Crystal & Space group & System & Theory & Remark & Only stable charge state q [e] \\
\hline
α-GeSe & Pnma & Ba incorporated on the Ge sublattice (Ba_Ge) & r2SCAN+rVV10 with HSE06 band edges & - & 0.00 \\
rock-salt PbSe & Fm-3m & Mn incorporated on the Pb sublattice (Mn_Pb) & r2SCAN+rVV10 with HSE06 band edges & this method missed its lab check & 0.00 \\
GaSb-I & - & interstitial Ar (Ar_i) & r2SCAN+rVV10 with HSE06 band edges & a lower state may be missing & 0.00 \\
galena (PbS) & Fm-3m & Se on S's site & r2SCAN+rVV10 with HSE06 band edges & this method missed its lab check & 0.00 \\
triclinic Ge4SeS3 & P-1 & Ba incorporated on the Ge sublattice (Ba_Ge), chemically ordered alloy, 2i site, 3 S neighbors, mean bond length 2.44 Å & r2SCAN+rVV10 with HSE06 band edges & - & 0.00 \\
zinc-blende CdTe & F-43m & Be incorporated on the Cd sublattice (Be_Cd) & DD-RSH-CAM & - & 0.00 \\